First-principles data

Formula	Space group	Theory	Remark	Energy relative to the composition-weighted average of Ca2OS and Cd2OS in their Pmmn forms [meV per atom]
Ca3 Cd1 O2 S2	Pmm2, No. 25	r2SCAN+D4	doubtful: it includes the strain energy of another functional's geometry	-16.00